Computed values

Zr$_4$Ca$_3$As$_3$ (I4/mmm) by r2SCAN meta-GGA => maximum local magnetic moment 0.07 Bohr magnetons, magnetization 0.00 T, magnitude of the spin polarization at the Fermi level 0.00 %, E(lowest non-FM order) − E(FM) -54 meV per magnetic atom
PtCaP$_2$F$_2$ (P2$_1$/c), no spin by r2SCAN meta-GGA => density 6.03 g cm⁻³, cohesive energy 5.01 eV per atom
WAl$_6$O$_{12}$ (R$\bar{3}$) by HSE06 hybrid DFT => Young's modulus calculated with HSE06 421 GPa, shear modulus (HSE06) 171 GPa, bulk modulus (K) 263 GPa
AlFe$_4$GeO$_8$ (001) (P2$_1$) by r2SCAN meta-GGA => surface energy per unit area 1.03 J m-2